DFT results

C₈H₂₀S₂Si₂ in P1̄ / r2SCAN+rVV10 / Bader partial charge averaged over Si sites: 2.91 e / Bader partial charge averaged over C sites: -0.81 e / Bader partial charge averaged over H sites: 0.04 e / Bader partial charge averaged over S sites: -0.03 e